Calculated properties

- Zn6Ag5Au(010) slab in Cmmm, No. 65, 19.7 Å film: vdW-DF2 calculated band gap 0.00 eV